Simulation summary

Compound & Symmetry & Case & Method & Remark & net magnetic moment μ [μB per atom] \\
\hline
CoAl & P3m1 & (11-20) surface, 5.3 Å film & HSE03 & - & 0.90 \\
Pt3Ni & I4/mmm & (100) surface, 3.8 Å film & r²SCAN & - & 0.49 \\
MgVCo2 & P4/mmm & - & r²SCAN+rVV10 & - & 0.33 \\
Co1 Mg1 N1 Ni2 & No. 123 & - & r²SCAN & - & 0.37 \\
TiMnFeAl & F-43m & - & BEEF-vdW & doubtful & 0.51 \\
(110)-oriented Co2 Rb2 Rh1 S4 surface & No. 69 & d_slab = 4.9 Å & LDA & - & 0.56 \\
LiFeAl2O6 & C2/m & (010) surface, 12.6 Å film & r²SCAN & not the ground state & 0.30 \\
Fe2Ir & C2/m & (001) surface, 11.7 Å film & HSE06 & - & 2.44 \\